Formula	Space group	Method	Bulk modulus B [GPa]
yttrium scandium selenide YSc6Se8	#186	r²SCAN	73